triclinic As1 H5 O10 P2 (P-1) / r²SCAN+D3(BJ) / mixing energy relative to H5As3O10 and H5P3O10 in the P-1 structure: -55.29 meV per atom